First-principles data

PBEsol+D3(BJ) predicts that Ge<sub>4</sub>N<sub>8</sub>SiSn in #6 (remark: doubtful: it includes the strain energy of another functional's geometry) has a mixing energy relative to Ge<sub>2</sub>SiN<sub>4</sub> and Ge<sub>2</sub>SnN<sub>4</sub> in the Pm structure of 26.39 meV atom⁻¹.